1. a-In–Ga–Zn–O with cation ratio In:Ga:Zn = 4:2:3, H atom (neighbours Zn at 1.57 Å (which has 3 O), In at 2.14 Å (5 O); nearest O at 2.51 and 2.57 Å) at interstitial H (charge -1; as H on metal; nearest metals Zn at 1.6 Å, In at 2.1 Å, In at 2.9 Å, In at 3.0 Å and In at 3.1 Å): LAK on r²SCAN geometries (remark: such values missed their lab check, which had only other elements; a learned potential made the glass; usually not the lowest form at this charge) quadrupolar coupling C_Q(²H) 0.071 MHz, η (EFG) 0.30
2. a-InGaZnO4 at a low density of 5.24 g/cm³, H atom (neighbours Ga at 1.70 Å (which has 3 O), Ga at 1.78 Å (3 O); nearest O at 2.74 and 2.77 Å) at an O vacancy holding one H (charge +1; as H on metal; the missing O was bonded to 2 Ga and 2 Zn; nearest metals Ga at 1.8 Å, Ga at 1.9 Å, Zn at 2.6 Å, Zn at 3.3 Å and Zn at 3.6 Å): LAK on r²SCAN geometries (remark: such values missed their lab check, which had only other elements; a learned potential made the glass) quadrupolar coupling C_Q(²H) 0.077 MHz, η (EFG) 0.15
3. a-In–Ga–Zn–O with cation ratio In:Ga:Zn = 4:1:1, H atom (of a hydroxyl; nearest O at 0.974 and 1.97 Å; its O has Zn at 1.92 Å (which has 5 O), In at 2.26 Å (5 O)) at interstitial H (charge -1; as a hydroxyl; nearest metals Zn at 2.5 Å, In at 2.8 Å, In at 2.8 Å, Ga at 3.0 Å and Ga at 3.1 Å): HSE06 on r²SCAN geometries (remark: such values missed their lab check, which had only other elements; a learned potential made the glass; it may ionize in a larger cell; metals trap two of the electrons, and in HSE06 such forms are almost never as stable as charge +1) quadrupolar coupling C_Q(²H) 0.271 MHz, η (EFG) 0.04
4. a-In–Ga–Zn–O with cation ratio In:Ga:Zn = 1:3:6, H atom (neighbours Ga at 1.66 Å (which has 3 O), Zn at 1.78 Å (3 O), Zn at 2.20 Å (3 O); nearest O at 2.70 and 2.72 Å) at an O vacancy holding two H (charge 0; as two H on metals; the missing O was bonded to 1 In, 1 Ga and 2 Zn; nearest metals Ga at 1.8 Å, Zn at 1.8 Å, Zn at 2.5 Å, In at 2.9 Å and Zn at 3.5 Å): HSE06 on r²SCAN geometries (remark: such values missed their lab check, which had only other elements; a learned potential made the glass; includes a lasting rearrangement of the glass) quadrupolar coupling C_Q(²H) 0.072 MHz, η (EFG) 0.33
5. a-In–Ga–Zn–O with cation ratio In:Ga:Zn = 5:1:3, H atom (neighbours In at 1.84 Å (which has 4 O), In at 1.98 Å (5 O); nearest O at 2.58 and 2.65 Å) at an O vacancy holding one H (charge +1; as H on metal; the missing O was bonded to 2 In, 1 Ga and 1 Zn; nearest metals In at 2.0 Å, In at 2.2 Å, Zn at 2.5 Å, Ga at 2.8 Å and Zn at 3.6 Å): r2SCAN (remark: such values missed their lab check, which had only other elements; a learned potential made the glass; the structure isn't a minimum in HSE06) quadrupolar coupling C_Q(²H) 0.066 MHz, η (EFG) 0.07
6. amorphous In-Ga-Zn oxide (In:Ga:Zn = 5:1:6), H atom (neighbours Zn at 1.67 Å (which has 3 O), In at 1.84 Å (5 O); nearest O at 2.46 and 2.65 Å) at an O vacancy holding one H (charge -1; as H on metal; the missing O was bonded to 1 In and 3 Zn; nearest metals Zn at 1.6 Å, Zn at 1.8 Å, In at 2.0 Å, Zn at 2.2 Å and Zn at 3.1 Å): r2SCAN (remark: such values missed their lab check, which had only other elements; a learned potential made the glass; it may ionize in a larger cell; metals trap two of the electrons, and in HSE06 such forms are almost never as stable as charge +1) quadrupolar coupling C_Q(²H) 0.076 MHz, η (EFG) 0.22
7. In-Zn-O in the amorphous phase (In:Zn at. ratio 1:2), H atom (of a hydroxyl; nearest O at 0.985 and 1.76 Å; its O has Zn at 2.03 Å (which has 4 O), In at 2.20 Å (6 O)) at interstitial H (charge -1; as a hydroxyl; nearest metals Zn at 2.4 Å, In at 2.4 Å, In at 2.8 Å, Zn at 3.0 Å and In at 3.0 Å): r2SCAN (remark: such values missed their lab check, which had only other elements; a learned potential made the glass; it may ionize in a larger cell; metals trap two of the electrons, and in HSE06 such forms are almost never as stable as charge +1) quadrupolar coupling C_Q(²H) 0.230 MHz, η (EFG) 0.12
8. amorphous In-Zn oxide (In:Zn = 2:1), H atom (neighbours In at 1.81 Å (which has 4 O), In at 2.12 Å (4 O); nearest O at 2.76 and 2.78 Å) at an O vacancy holding one H (charge +1; as H on metal; the missing O was bonded to 3 In; nearest metals In at 1.8 Å, In at 2.1 Å, In at 3.5 Å, In at 3.6 Å and In at 3.6 Å): HSE06 on r²SCAN geometries (remark: such values missed their lab check, which had only other elements; a learned potential made the glass; includes a lasting rearrangement of the glass) quadrupolar coupling C_Q(²H) 0.067 MHz, η (EFG) 0.04
9. In-Ga-O in the amorphous phase (In:Ga at. ratio 2:1), H atom (of a hydroxyl; nearest O at 0.967 and 2.19 Å; its O has Ga at 1.92 Å (which has 5 O), In at 2.11 Å (6 O)) at interstitial H (charge -1; as a hydroxyl; nearest metals Ga at 2.4 Å, In at 2.6 Å, In at 2.6 Å, Ga at 2.8 Å and In at 2.9 Å): LAK on r²SCAN geometries (remark: such values missed their lab check, which had only other elements; a learned potential made the glass; metals trap two of the electrons, and in HSE06 such forms are almost never as stable as charge +1) quadrupolar coupling C_Q(²H) 0.287 MHz, η (EFG) 0.05
10. glassy Ga2O3, H atom (of a hydroxyl; nearest O at 0.977 and 1.73 Å; its O has Ga at 1.88 Å (which has 4 O), Ga at 2.08 Å (5 O)) at interstitial H (charge +1; as a hydroxyl; nearest metals Ga at 2.4 Å, Ga at 2.5 Å, Ga at 2.5 Å, Ga at 2.7 Å and Ga at 2.8 Å): LAK on r²SCAN geometries (remark: such values missed their lab check, which had only other elements; a learned potential made the glass) quadrupolar coupling C_Q(²H) 0.244 MHz, η (EFG) 0.07
11. Ga-Zn-O in the amorphous phase (Ga:Zn at. ratio 1:1), H atom (neighbours Zn at 1.65 Å (which has 3 O), Zn at 1.89 Å (4 O); nearest O at 2.54 and 2.69 Å) at interstitial H (charge -1; as H on metal; nearest metals Zn at 1.7 Å, Zn at 1.9 Å, Ga at 2.4 Å, Ga at 3.2 Å and Zn at 3.3 Å): r2SCAN (remark: such values missed their lab check, which had only other elements; a learned potential made the glass; usually not the lowest form at this charge) quadrupolar coupling C_Q(²H) 0.046 MHz, η (EFG) 0.46
12. In-Zn-O in the amorphous phase (In:Zn at. ratio 1:3), H atom (neighbours Zn at 1.66 Å (which has 3 O), Zn at 1.74 Å (4 O); nearest O at 2.53 and 2.70 Å) at interstitial H (charge -1; as H on metal; nearest metals Zn at 1.7 Å, Zn at 1.7 Å, Zn at 2.9 Å, In at 2.9 Å and Zn at 3.1 Å): HSE06 on r²SCAN geometries (remark: such values missed their lab check, which had only other elements; a learned potential made the glass; usually not the lowest form at this charge) quadrupolar coupling C_Q(²H) -0.041 MHz, η (EFG) 0.85
13. a-In–Ga–Zn–O with cation ratio In:Ga:Zn = 2:1:3, H atom (neighbours Zn at 1.55 Å (which has 2 O), Zn at 2.04 Å (4 O); nearest O at 2.74 and 2.79 Å) at an O vacancy holding two H (charge 0; as two H on metals; the missing O was bonded to 1 In and 2 Zn; nearest metals Zn at 2.2 Å, In at 2.2 Å, Zn at 2.4 Å, In at 2.9 Å and Zn at 3.2 Å): HSE06 on r²SCAN geometries (remark: such values missed their lab check, which had only other elements; a learned potential made the glass) quadrupolar coupling C_Q(²H) 0.076 MHz, η (EFG) 0.19
14. a-In–Ga–Zn–O with cation ratio In:Ga:Zn = 3:1:1, H atom (of a hydroxyl; nearest O at 1.009 and 1.69 Å; its O has In at 2.20 Å (which has 5 O), In at 2.21 Å (6 O), In at 2.38 Å (6 O)) at interstitial H (charge +1; as a hydroxyl; nearest metals In at 2.6 Å, In at 2.6 Å, In at 2.8 Å, In at 2.9 Å and In at 3.1 Å): LAK on r²SCAN geometries (remark: such values missed their lab check, which had only other elements; a learned potential made the glass) quadrupolar coupling C_Q(²H) 0.176 MHz, η (EFG) 0.04
15. amorphous In-Ga-Zn oxide (In:Ga:Zn = 3:1:2), H atom (neighbours Ga at 1.56 Å (which has 3 O), Zn at 2.13 Å (4 O); nearest O at 2.59 and 2.66 Å) at interstitial H (charge -1; as H on metal; nearest metals Ga at 1.6 Å, Zn at 2.1 Å, In at 3.1 Å, Zn at 3.2 Å and In at 3.3 Å): r2SCAN (remark: such values missed their lab check, which had only other elements; a learned potential made the glass; usually not the lowest form at this charge; includes a lasting rearrangement of the glass) quadrupolar coupling C_Q(²H) 0.072 MHz, η (EFG) 0.15
16. In-Zn-O in the amorphous phase (In:Zn at. ratio 1:5), H atom (of a hydroxyl; nearest O at 1.022 and 1.54 Å; its O has Zn at 2.00 Å (which has 5 O), Zn at 2.00 Å (4 O), Zn at 2.02 Å (4 O)) at interstitial H (charge +1; as a hydroxyl; nearest metals Zn at 2.4 Å, Zn at 2.4 Å, Zn at 2.4 Å, Zn at 2.5 Å and Zn at 2.5 Å): r2SCAN (remark: such values missed their lab check, which had only other elements; a learned potential made the glass) quadrupolar coupling C_Q(²H) 0.143 MHz, η (EFG) 0.04